crystal	symmetry	case	theory	remark	E_form [eV]
monoclinic TiSiGe	No. 13	v_Si (q = 0) center, 24-atom cell, from the pure elements	PBE	doubtful: it includes the strain energy of another functional's geometry	1.9
tetragonal ordered Ta₀.₅Nb₀.₅PO₅	No. 99	v_O (q = 0) center (site 3 of 4), 28-atom cell, from the pure elements	r2SCAN	-	7.2
rhombohedral Mo₂CB	No. 166	v_B (q = 0) center, 28-atom cell, from the pure elements	r2SCAN	doubtful: it includes the strain energy of another functional's geometry	-0.4
rhombohedral ordered Sn₁.₅Ge₁.₅N₄	No. 166	Nᵢ (q = 0) center, 28-atom cell, from the pure elements	LDA	doubtful: it includes the strain energy of another functional's geometry	2.8